DFT results

1. Hg<sub>2</sub>Te<sub>2</sub>Se<sub>3</sub>S (space group Cm, #8), +0.75% isotropic strain within the (001) plane: HSE06+D3(BJ) minimum optical phonon frequency ω<sub>min</sub> at the Γ point (imaginary modes negative) -72.81 cm-1
2. wurtzite indium arsenide: PET-MAD-S 1.6+D3(BJ) (machine-learned potential) minimum optical phonon frequency ω<sub>min</sub> at the Γ point (imaginary modes negative) 46.88 cm-1
3. Cu2ScGaSe4 (space group I-42m): r2SCAN meta-GGA minimum optical phonon frequency ω<sub>min</sub> at the Γ point (imaginary modes negative) 54.91 cm-1
4. HfTi<sub>2</sub>SiO<sub>8</sub> (space group Imm2, #44): DFT (PBEsol) minimum optical phonon frequency ω<sub>min</sub> at the Γ point (imaginary modes negative) -150.5 cm-1, mean electronic dielectric constant ε<sub>∞</sub> 6.192, orientationally averaged refractive index in the long-wavelength limit 2.488
5. Y<sub>2</sub>TiIn<sub>2</sub> (space group Immm, #71): SevenNet-l3i5 (machine-learned potential) minimum optical phonon frequency ω<sub>min</sub> at the Γ point (imaginary modes negative) 46.18 cm-1
6. CsCl-type potassium hydride (space group Pm-3m, #221), -1.2% isotropic strain within the (001) plane: optPBE-vdW minimum optical phonon frequency ω<sub>min</sub> at the Γ point (imaginary modes negative) 428.9 cm-1
7. HfSeH2 (space group R3m): optB88-vdW minimum optical phonon frequency ω<sub>min</sub> at the Γ point (imaginary modes negative) 164.3 cm-1
8. AuPt<sub>2</sub>Zn (space group I-4m2, #119): DFT (PBEsol) minimum optical phonon frequency ω<sub>min</sub> at the Γ point (imaginary modes negative) 93.13 cm-1
9. Sc<sub>5</sub>AlN<sub>6</sub> (space group Pmmm, #47): r2SCAN meta-GGA minimum optical phonon frequency ω<sub>min</sub> at the Γ point (imaginary modes negative) -95.85 cm-1
10. Föppl-structure lithium peroxide: DFT-LDA minimum optical phonon frequency ω<sub>min</sub> at the Γ point (imaginary modes negative) 137.5 cm-1, mean electronic dielectric constant ε<sub>∞</sub> 3.246, orientationally averaged refractive index in the long-wavelength limit 1.802, signed birefringence (n<sub>ε</sub> − n<sub>ω</sub>) 0.353
11. B<sub>3</sub>AlPSb<sub>3</sub> (space group R3m, #160): r2SCAN meta-GGA minimum optical phonon frequency ω<sub>min</sub> at the Γ point (imaginary modes negative) 52.11 cm-1
12. tetragonal yttrium dicarbide: PET-OMat-S (machine-learned potential) minimum optical phonon frequency ω<sub>min</sub> at the Γ point (imaginary modes negative) 315.8 cm-1
13. FrAgS (space group Cmcm, #63): PET-MAD-S 1.6+D3(BJ) (machine-learned potential) minimum optical phonon frequency ω<sub>min</sub> at the Γ point (imaginary modes negative) -50.26 cm-1
14. delta′-niobium nitride (space group P6<sub>3</sub>/mmc, #194), under uniaxial strain of +0.75% in the [1-100] direction: HSE06 hybrid DFT minimum optical phonon frequency ω<sub>min</sub> at the Γ point (imaginary modes negative) 176.2 cm-1
15. ZrAgAl (space group P-6m2, #187), under uniaxial strain of +0.75% in the [0001] direction: SOGGA minimum optical phonon frequency ω<sub>min</sub> at the Γ point (imaginary modes negative) 109.0 cm-1
16. InAl<sub>4</sub>P<sub>4</sub>Sb (space group R3m, #160), under uniaxial strain of -1.5% in the [11-20] direction: r2SCAN meta-GGA minimum optical phonon frequency ω<sub>min</sub> at the Γ point (imaginary modes negative) 42.33 cm-1
17. CoPt2NiAl4 (space group Cmmm): DFT (PBEsol) minimum optical phonon frequency ω<sub>min</sub> at the Γ point (imaginary modes negative) 51.11 cm-1
18. wurtzite beryllium telluride, pressure: 4 GPa: GFN1-xTB (tight binding) minimum optical phonon frequency ω<sub>min</sub> at the Γ point (imaginary modes negative) 85.52 cm-1
19. Ti<sub>3</sub>Mo<sub>3</sub>AgAl (space group R3, #146): DFT (PBEsol) minimum optical phonon frequency ω<sub>min</sub> at the Γ point (imaginary modes negative) 71.24 cm-1
20. MgGeP<sub>2</sub>O<sub>8</sub> (space group C2/m, #12): r2SCAN+D3(BJ) minimum optical phonon frequency ω<sub>min</sub> at the Γ point (imaginary modes negative) 168.1 cm-1, mean electronic dielectric constant ε<sub>∞</sub> 2.921, orientationally averaged refractive index in the long-wavelength limit 1.709
21. Ru2CoCu (space group R-3m): DFT (PBEsol) minimum optical phonon frequency ω<sub>min</sub> at the Γ point (imaginary modes negative) 99.73 cm-1
22. MgCuAl (space group Imma, #74), pressure: 15 GPa: PET-OMAD-S (machine-learned potential) minimum optical phonon frequency ω<sub>min</sub> at the Γ point (imaginary modes negative) 104.8 cm-1
23. FeMn<sub>3</sub>B<sub>2</sub> (space group Fmm2, #42), -1% isotropic strain within the (001) plane: PET-OMat-S (machine-learned potential) minimum optical phonon frequency ω<sub>min</sub> at the Γ point (imaginary modes negative) 230.4 cm-1
24. CaRhNiSi<sub>2</sub> (space group I-4m2, #119), under uniaxial strain of +2.4% in the [110] direction: r2SCAN meta-GGA minimum optical phonon frequency ω<sub>min</sub> at the Γ point (imaginary modes negative) 173.0 cm-1